Simulation summary

With r2SCAN, we obtain for Al4CoGd2Sn2 (I4/mmm) a total magnetic moment per atom of 1.58 Bohr magnetons per atom.
With r2SCAN, we obtain for Co2Ga2IrMn2Pd (P-4m2) (at 4 GPa) a total magnetic moment per atom of 1.18 Bohr magnetons per atom.